Computed values

Zr$_{3}$Si$_{3}$N$_{8}$ (Imm2) | PET-OMat-S+D3(BJ) (machine-learned potential) | softest optical mode frequency at q = 0 (negative if unstable): 86.07 cm^-1